Calculated properties

Calculations on CH$_{3}$CH$_{2}$OH* dissociation to CH$_{2}$CH$_{2}$OH* + H* on Cl/Ru(0001) with 5.9 Cl atoms/nm² (in-plane cell area 1.02 nm²) with rev-vdW-DF2 (remark: the barrier may be too high, as the path starts above the reactants' lowest state) yield a C-H distance in the transition state (breaking bond) of 1.58 Å, a magnitude of the transition state's imaginary frequency (rigid slab) of 956 cm-1, a net Bader charge on the adsorbate in the transition state of -0.08 e and a zero-point correction to the forward barrier of -0.16 eV. With rev-vdW-DF2, we obtain for the decomposition of surface-bound (CH$_{3}$)$_{3}$CNH$_{2}$ to surface-bound CH$_{3}$C(CH$_{2}$)(CH$_{3}$)NH$_{2}$ and H on Rh(111) with 3.0 coadsorbed PF$_{3}$ per nm² (in-plane cell area 1.01 nm²) a C-H distance in the transition state (breaking bond) of 1.56 Å, a magnitude of the transition state's imaginary frequency (rigid slab) of 930 cm-1, a net Bader charge on the adsorbate in the transition state of 0.25 e and a zero-point correction to the forward barrier of -0.15 eV.